[r2SCAN+rVV10] hydroxylated α-cristobalite SiO2(101) (single silanols, 4.9 OH/nm²), band of the Mo-O stretch of O bonded to Mo (one mode per cell) at the reacting site after the step O-MoOCl3* + H2O → O-MoOCl2(OH)* + HCl (earlier: MoOCl4 binds at O-H and loses Cl as HCl), cell covering 1.6 square nanometres (remark: such values missed their lab check in r2SCAN+rVV10; the product may have lower forms): harmonic wavenumber = 1059 cm-1, harmonic wavenumber with D in place of H = 1056 cm-1
[PBEsol] Ir(111) with no preadsorbed species, band of the skeletal bend at CH bonded to two C and Ir (mixed with the rock of CH3 bonded to Pt; skeletal bend at Pt bonded to four C and three Ir; the higher in wavenumber of 2 such; one mode per cell) at the reacting site after the step Pt(MeCp)Me3 → Pt(MeCp)Me2* + Me*, cell covering 1.0 square nanometres (remark: such values missed their lab check in r2SCAN+rVV10; other bonds also changed, which the equation doesn't show; the product may have lower forms): harmonic wavenumber = 771 cm-1
[r2SCAN+rVV10] surface-hydroxylated α-Al2O3(0001) with bridge-bonded OH at an areal density of 15.3 nm⁻², band of the antisymmetric C-H stretch of CH3 bonded to C (mixed with the C-H stretch of CH2 bonded to two C; 2 modes per cell) at the reacting site after the step O-H* + Si(nPr)Cl3 → O-Si(nPr)Cl2* + HCl, cell covering 1.4 square nanometres (remark: such values missed their lab check in r2SCAN+rVV10; the product may have lower forms): harmonic wavenumber (intensity-weighted mean) = 3060 cm-1, anharmonic wavenumber (Morse estimate) = 2931 cm-1, harmonic wavenumber with D in place of H = 2266 cm-1
[r2SCAN+rVV10] otherwise H-terminated Si(001)-2×1, band of the antisymmetric Ge-H stretch of GeH3 bonded to Ge (2 modes per cell) at the reacting site after the step Ge2H6(g) → Ge2H5* + H* (at the two atoms of one dimer (bare Si and bare Si)), cell covering 2.4 square nanometres (remark: the product may have lower forms): harmonic wavenumber (intensity-weighted mean) = 2149 cm-1, anharmonic wavenumber (Morse estimate) = 2072 cm-1, harmonic wavenumber with D in place of H = 1532 cm-1
[r2SCAN+rVV10] OH-covered monoclinic HfO2(-111) (2.3 terminal OH nm⁻², 2.3 bridging OH nm⁻²), band of the antisymmetric Hf-O stretch of O bonded to two Hf (one mode per cell) at the reacting site before the step (O)2HfCl2* + H2O → (O)2HfCl(OH)* + HCl (earlier: HfCl4 binds at O-H and loses Cl as HCl, then the grafted group loses Cl as HCl to another O-H), cell covering 1.3 square nanometres (remark: such values missed their lab check in r2SCAN+rVV10): harmonic wavenumber = 768 cm-1, harmonic wavenumber with D in place of H = 768 cm-1
[PBEsol] β-Si3N4(0001) covered with NH2 (6.0 nm⁻²) and NH (6.0 nm⁻²), band of the Hf-N stretch of NH2 bonded to Hf (one mode per cell) at the reacting site before the step N-HfCl2(NH2)* + NH3 → N-HfCl(NH2)2* + HCl (earlier: HfCl4 binds at N-H and loses Cl as HCl, then NH3 replaces the grafted group's Cl with NH2, releasing HCl), cell covering 1.5 square nanometres (remark: such values missed their lab check in r2SCAN+rVV10; less sure, as it couples to atoms that were held): harmonic wavenumber = 493 cm-1
[PBEsol] H-terminated Si0.5Ge0.5(100)-(2×1) (one H per dimer atom), band of the N-C stretch of CH2 bonded to C and N (mixed with the C-C stretch of CH3 bonded to C; the lower in wavenumber of 2 such; one mode per cell) at the reacting site after the step Si-H* + Hf(NEtMe)4 → Si-Hf(NEtMe)3* + HNEtMe, cell covering 1.2 square nanometres (remark: one random arrangement of the alloy; the product may have lower forms): harmonic wavenumber = 871 cm-1
[HSE06] diamond-cubic Ge [Fd-3m], C_Ge-N_Ge complex, at the measured lattice, charge 0, C3v symmetry, local vibrational mode: the 3rd highest of 3 (remark: the cell may be too small): harmonic wavenumber (64-site cell, one k-point) = 333 cm-1
[r2SCAN+rVV10] Mo(110) with no preadsorbed species, gain peak (mostly the N-C stretch of CH3 bonded to N) in the infrared difference spectrum (after less before, reacting groups only, field normal to the surface, 20 cm-1 line width) of the step NMe2* → MeN=CH2* + H* (earlier: NMe2 is adsorbed alone), cell covering 1.1 square nanometres (remark: such values missed their lab check in r2SCAN+rVV10; the product may have lower forms): harmonic wavenumber = 1144 cm-1